Calculated properties

Task: estimate the HSE06 on r²SCAN geometries result for an In atom (neighbours O at 2.07, 2.08, 2.09 and 2.15 Å; nearest metal Ga at 3.12 Å; 2.27 Å from the defect) at an O vacancy (charge +1; the missing O was bonded to 3 In; nearest metals In at 2.0 Å, In at 2.3 Å, In at 2.4 Å, Ga at 3.3 Å and Ga at 3.7 Å) in low-density a-InGaZnO4 model with ρ = 4.75 g·cm⁻³ (remark: not checked against measurements; a learned potential made the glass; this method's Ga and In couplings were 30 to 70% too small in two measured radicals; the isotropic part lacks core polarization; this form is never the stable one in HSE06).
Answer: Fermi contact term for ¹¹⁵In 565 MHz, ¹¹⁵In A-tensor principal value (smallest by absolute value) 534 MHz, principal hyperfine parameter Aii of ¹¹⁵In (second largest in magnitude) 540 MHz and ¹¹⁵In A-tensor principal value (largest by absolute value) 620 MHz